DFT results

Compound & Space group & Case & Method & Remark & Result & observed \\
\hline
tetragonal Sc$_4$PdIn$_3$ & No. 123 & - & DFT (PBEsol) & - & bulk elastic modulus 81 GPa & - \\
Ir2AlInO8 & P-1 & - & mBEEF & - & N(E) within ~0.4 eV of E$_F$ 0.428 states/eV per atom; IrInO$_4$–IrAlO$_4$ mixing energy (P21/c endmembers as reference) 26.33 meV atom⁻¹ & - \\
Fe4PtPd3 & Pmma & neutral Pd-on-Pt antisite, 32-atom cell, from the pure elements & MACE-MPA-0 (machine-learned potential) & - & defect formation energy 0.40 eV & - \\
monoclinic HfSnS$_4$ & No. 12 & substitutional Bi on the Sn site, substitution level 1/6 & rVV10 & - & ΔE$_{sub}$ 0.59 eV & - \\
triclinic AlGa$_3$P$_4$S$_{12}$Se$_4$ & No. 1 & - & PET-MAD-S 1.6+D3(BJ) (machine-learned potential) & - & heat of formation -0.58 eV atom⁻¹ & - \\
rhombohedral RhCo$_3$Sb$_{12}$ & No. 148 & neutral antisite Sb on the Co sublattice, relative to the pure elements, supercell of 32 atoms & hybrid DFT (HSE06) & doubtful: it includes the strain energy of another functional's geometry & defect formation energy 3.57 eV & - \\
rhombohedral Sc$_5$N$_4$ & No. 166 & substitutional P on the N site (site 1 of 2), 25% P substitution & HLE17 & - & N(E) within ~0.4 eV of E$_F$ 0.395 states/eV per atom & - \\
triclinic LaLu$_3$W$_6$O$_{24}$ & No. 1 & - & hybrid DFT (HSE06) & doubtful: it includes the strain energy of another functional's geometry & La$_2$W$_3$O$_{12}$–Lu$_2$W$_3$O$_{12}$ mixing energy (C2/c endmembers as reference) 7.474 meV atom⁻¹ & - \\
orthorhombic SrPtH$_4$ & No. 71 & - & hybrid DFT (HSE06) & - & calculated bandgap 2.51 eV & - \\
HfPd9Bi2 & P4/mmm & neutral Bi interstitial, 24-atom cell & hybrid DFT (HSE06) & - & N(E) within ~0.4 eV of E$_F$ 0.264 states/eV per atom & - \\
tetragonal MgInAl & No. 129 & (100) surface, 6.2 Å thick film & r2SCAN+rVV10 & doubtful & WF 3.95 eV & - \\
tetragonal In$_4$AlPAs$_4$ & No. 119 & - & hybrid DFT (HSE06) & - & heat of formation -0.40 eV atom⁻¹ & - \\
tetragonal MoPtNi$_2$ & No. 139 & - & optB88-vdW & - & N(E) within ~0.4 eV of E$_F$ 0.869 states/eV per atom & - \\
rhombohedral Sc$_2$Pd$_4$ZnIn & No. 166 & substitutional Ta on the Sc site, substitution level 1/8 & DFT (r2SCAN) & - & ΔE$_{sub}$ 1.95 eV & - \\
tetragonal La$_4$Y$_4$Sc & No. 139 & - & MACE-MPA-0 (machine-learned potential) & - & V/N 34.0 Å³ per atom & - \\
monoclinic SrPdGa$_2$Si & No. 5 & - & DFT (r2SCAN) & - & N(E) within ~0.4 eV of E$_F$ 0.313 states/eV per atom; Voigt–Reuss–Hill shear modulus 38.64 GPa; Young's modulus (Voigt–Reuss–Hill average) 99.97 GPa; polycrystalline Poisson's ratio ν (Hill average) 0.294; longitudinal sound velocity v$_l$ (polycrystalline) 4.619 km s⁻¹; polycrystalline transverse sound velocity 2.497 km s⁻¹ & - \\
C49 TiSi$_2$ & No. 63 & (110) surface, 17.0 Å thick film & OFR2 & - & calculated bandgap 0.00 eV & bulk TiSi2 (C49, Cmcm): band gap = 0 eV (metallic, no gap) \\
monoclinic Pt$_7$Ag$_5$ & No. 12 & (001) surface, 13.7 Å thick film & hybrid DFT (HSE06) & - & calculated bandgap 0.00 eV & - \\
tetragonal MnFe$_3$Al$_4$ & No. 123 & substitutional Cr on the Fe site (site 2 of 2), substitution level 1/12 & DFT (r2SCAN) & doubtful: the cells may be in different spin or electronic states, so their differences needn't come from the stated change & a-axis length 2.967 angstrom; c-axis lattice parameter 11.54 angstrom; mean distance between the dopant and its 8 nearest neighbours 2.616 angstrom; lattice volume change on a per-atom basis 3.448 % & - \\
triclinic BiIn$_3$Sb$_2$Te$_9$ & No. 1 & neutral antisite Bi on the In sublattice (site 3 of 3), relative to the pure elements, supercell of 30 atoms & rVV10 & - & defect formation energy 0.07 eV & - \\
trigonal AlNbCN & No. 156 & neutral Al vacancy, simulation box of 36 atoms & OFR2 & - & N(E) within ~0.4 eV of E$_F$ 0.344 states/eV per atom & - \\
monoclinic Mn$_2$Fe$_3$Co$_2$ & No. 12 & (110) surface, 7.6 Å thick film & hybrid DFT (HSE06) & doubtful: it includes the strain energy of another functional's geometry & surface formation energy 2.03 J/m2 & - \\
monoclinic TiCl$_2$ & No. 12 & ultrathin sheet, 2 ML & EV93 & - & calculated bandgap 0.35 eV & - \\
hexagonal U$_3$Pd$_2$PtIn$_3$ & No. 174 & - & HSE12 & - & net spin moment 0.77 μ_B/atom & - \\